Calculated properties

The neutral tungsten vacancy (site 1 of 2) in tungsten chromium nitride W₃Cr₂N₅ (P6̄m2, #187) (cell size N_atoms = 40) was studied in HSE06, where its mean density of states in a window of roughly ±0.4 eV centred on E_F equals 0.423 states/eV per atom.

Within HISS, a tungsten dopant on a molybdenum site in Zr-Mo-Cu compound Zr₂MoCu (Fm3̄m, #225) (substituted fraction x = 1/8) is found to have a mean density of states in a window of roughly ±0.4 eV centred on E_F of 0.565 states/eV per atom.

Within LDA, neutral hafnium on the iridium site in hafnium iridium boride HfIr₃B₄ (P6₃/m, #176) (cell size N_atoms = 32) is found to have a mean density of states in a window of roughly ±0.4 eV centred on E_F of 0.272 states/eV per atom.

Within TM, a tantalum dopant on a scandium site in scandium monotelluride (P6₃/mmc, #194) (substituted fraction x = 1/16) is found to have a mean density of states in a window of roughly ±0.4 eV centred on E_F of 0.691 states/eV per atom.

HfCrCo (Amm2) was studied in r2SCAN, where its mean density of states in a window of roughly ±0.4 eV centred on E_F equals 1.017 states/eV per atom.

the hafnium nickel silicide HfNi₂Si₂ (I4/mmm, #139) was studied in EV93, where its mean density of states in a window of roughly ±0.4 eV centred on E_F equals 0.553 states/eV per atom.

Co substituting for Ir (site 3 of 3) in VCr4Ir5 (P4/mmm) (20% Co) was studied in r2SCAN, where its mean density of states in a window of roughly ±0.4 eV centred on E_F equals 1.009 states/eV per atom.

Within PBEsol, a boron dopant on a carbon site (site 2 of 8) in MoSi₇C₈ (P3m1, #156) (4.17% B doping) is found to have a mean density of states in a window of roughly ±0.4 eV centred on E_F of 0.167 states/eV per atom.

Within HSE06, a barium dopant on a calcium site in calcium palladium antimonide CaPd₂Sb (Pnma, #62) (substituted fraction x = 1/8) is found to have a mean density of states in a window of roughly ±0.4 eV centred on E_F of 0.223 states/eV per atom.

Within PBEsol, Ga substituting for Al in Ti8Al2CN5 (P-3m1) (16.7% Ga) is found to have a mean density of states in a window of roughly ±0.4 eV centred on E_F of 0.342 states/eV per atom.

Within LDA, a hafnium dopant on an yttrium site in Y-Ni-Al compound YNiAl₅ (P4/mmm, #123) (25% Hf doping) is found to have a mean density of states in a window of roughly ±0.4 eV centred on E_F of 0.321 states/eV per atom.

Within LDA, a chlorine dopant on a sulfur site in ordered FeS₀.₅Se₀.₅ (P4mm, #99) (substituted fraction x = 1/8) (remark: doubtful) is found to have a mean density of states in a window of roughly ±0.4 eV centred on E_F of 0.688 states/eV per atom.